DFT results

Crystal  System  Functional  Remark  ΔEB(P 2p3/2) relative to P bound to 3 H in PH₃(g) [eV]
unpassivated germanium (100) in the p(2×2) tilted-dimer structure  P atom (bonded to 3 H, and to Ge of the surface) of intact adsorbed PH3, θ = 0.78 nm⁻²  HSE06 ΔSCF on r²SCAN+rVV10 geometries  not checked against measurements  -0.48